First-principles data

BeFeAlO4 (Pnma), temperature: 300 by Boltzmann equation in PET-OMat, on a structure that the potential relaxed and DFT didn't -> share of the lattice thermal conductivity that is tunnelling between modes at 300 K by the Boltzmann equation in a learned potential 3.31 %, share of the heat-carrying phonons' scattering that is by four-phonon collisions at 300 K by the Boltzmann equation in a learned potential 2.6 %, free path beyond which half of the heat is carried at 300 K by the Boltzmann equation in a learned potential 48.9 nm, lattice thermal conductivity along a at 300 K by the Boltzmann equation in a learned potential 11.83 W/(m K), lattice thermal conductivity along b at 300 K by the Boltzmann equation in a learned potential 17.91 W/(m K), lattice thermal conductivity along c at 300 K by the Boltzmann equation in a learned potential 18.73 W/(m K)
Li2O2 (P-62m), element: Li by harmonic phonons in HSE06 (as a correction to r²SCAN's) -> root-mean-square displacement of Li along one axis at 0 K by HSE06 0.0834 Å, root-mean-square displacement of Li along one axis at 298 K by HSE06 0.111 Å
phase III TlNO3, (111) face by r²SCAN -> surface energy 0.15 J/m²
Ag2ZnSnTe4 (I-4), temperature: 300 by r²SCAN+rVV10 -> lattice thermal conductivity along c at 300 K by the Boltzmann equation in r2SCAN 1.53 W/(m K)
HgGe5Si2SbAs (P3m1) by HSE -> computed least direct gap 0.40 eV
ordered Ga0.5Al0.5F3 (Imma, #74) by r²SCAN -> magnetic moment 0.00 μB per atom
actinium nitride (AcN) (P63mc, #186), temperature: 300 by Boltzmann equation in r²SCAN -> mean lattice thermal conductivity at 300 K by the Boltzmann equation in r2SCAN 26.39 W/(m K), lattice thermal conductivity in its worst direction at 300 K by the Boltzmann equation in r2SCAN 23.77 W/(m K), ratio of the best direction's lattice thermal conductivity to the worst's at 300 K by the Boltzmann equation in r2SCAN 1.33, mean width of the phonons, as a share of their frequency, at 300 K by the Boltzmann equation in r2SCAN 0.70 %, share of the lattice thermal conductivity that is tunnelling between modes at 300 K by the Boltzmann equation in r2SCAN 0.00 %
titanium molybdenum carbide (Ti3Mo4C7) (R-3m, #166) by r²SCAN -> magnetic moment 0.00 μB per atom
Y3SbO3 (Pnma, #62) by r²SCAN -> magnetic moment 0.00 μB per atom
titanium vanadium tungsten carbide (Ti2VWC4) (P2/m, #10) by linear response in r²SCAN -> electron-phonon coupling λ 0.68
CaNb2O4 (Pbcm) by r²SCAN+rVV10 -> magnetic moment 0.00 μB per atom
platinum sulfide (PtS2) (Fd-3m, #227), (111) face by r²SCAN -> surface energy 0.82 J/m²
AsP (Cmc21, #36), temperature: 300 by Boltzmann equation in r²SCAN+D4 -> mean lattice thermal conductivity in r2SCAN with dispersion forces at 300 K 24.1 W/(m K), lattice thermal conductivity in its worst direction at 300 K by the Boltzmann equation in r2SCAN 4.13 W/(m K), ratio of the best direction's lattice thermal conductivity to the worst's at 300 K by the Boltzmann equation in r2SCAN 11.58, mean width of the phonons, as a share of their frequency, at 300 K by the Boltzmann equation in r2SCAN 0.38 %, share of the lattice thermal conductivity that is tunnelling between modes at 300 K by the Boltzmann equation in r2SCAN 0.10 %
ruthenium iridium silicide (RuIrSi) (Pnma, #62) by HSE -> volume 13.0 Å³ per atom
BaSiO3 (P63/mmc, #194) by r²SCAN -> volume 12.9 Å³ per atom
GeSb2Te (P63mc) by HSE -> computed least direct gap 0.76 eV
Ir3GeTe (P4/nmm, #129), (001) face by r²SCAN+rVV10 -> surface energy 0.26 J/m²
molybdenum nitride (Mo7N6) (R-3m, #166) by r²SCAN -> density 9.23 g/cm³, energy above competing phases 35 meV/atom, cohesive energy 5.71 eV/atom, states at Fermi level 0.46 per eV per atom
intermetallic RuRh3 (R-3m, #166), (10-11) face by GGA-PBEsol -> surface energy 2.83 J/m²
CoCr(BO3)2 (P2/c, #13), (10-2) face by r²SCAN+U -> surface energy 1.60 J/m²
CaGeN2 (Pca21) by r²SCAN -> formation energy -0.81 eV per atom
NiAlSi (F-43m), double counting: fixed, kelvin: 600, wavelength: 800 by r²SCAN+DMFT at 600 K with a fixed double counting -> paramagnet's gap in DMFT's optics 0.0 eV, reflectance at 800 nm by DMFT 89 %
tetragonal LaVO4 (I41/amd) by r²SCAN -> magnetic moment 0.00 μB per atom
potassium uranium sulfide (KUS3) (I4/mcm, #140) by r²SCAN -> density 4.55 g/cm³, energy above competing phases 6 meV/atom, cohesive energy 4.67 eV/atom
Pd3P4S2 (Pbca, #61) by HSE06+D3 -> volume 16.8 Å³ per atom
As2Te2Se (R-3m, #166) by HSE06+D3 -> formation energy -0.05 eV per atom
ordered Ba1.5Sr0.5ScTaO6 (P42/mcm, #132) by r²SCAN -> magnetic moment 0.00 μB per atom
YAsO4 (P21/c, #14) by r²SCAN -> lattice thermal conductivity along a at 300 K by the Boltzmann equation in r2SCAN 3.10 W/(m K), lattice thermal conductivity along b at 300 K by the Boltzmann equation in r2SCAN 3.01 W/(m K), lattice thermal conductivity along c at 300 K by the Boltzmann equation in r2SCAN 3.33 W/(m K), free path beyond which half of the heat is carried at 300 K by the Boltzmann equation in r2SCAN 11.9 nm, mean lattice thermal conductivity with one isotope of each element at 300 K by the Boltzmann equation in r2SCAN 3.14 W/(m K), share of the heat-carrying phonons' scattering that is by four-phonon collisions at 300 K by the Boltzmann equation in r2SCAN 7.3 %
platinum silver hydride (PtAg2H2) (Cmcm, #63) by r²SCAN+D4 -> density 11.37 g/cm³, states at Fermi level 0.151 per eV per atom
neodymium cadmium zinc germanide (Nd2Cd3Zn3Ge3) (P-62m, #189) by r²SCAN -> volume 20.5 Å³ per atom
ordered BeSe0.8S0.2 (R3m, #160), temperature: 300 by r²SCAN+rVV10 -> mean lattice thermal conductivity with one isotope of each element at 300 K by the Boltzmann equation in r2SCAN 110.53 W/(m K), share of the heat-carrying phonons' scattering that is by four-phonon collisions at 300 K by the Boltzmann equation in r2SCAN 6.6 %, free path beyond which half of the heat is carried at 300 K by the Boltzmann equation in r2SCAN 129.0 nm, rise in the lattice thermal conductivity in r2SCAN with dispersion forces at 300 K with one isotope of each element 80.6 %
scandium aluminum nitride (ScAl2N3) (Pmn21, #31) by r²SCAN -> formation energy -1.68 eV per atom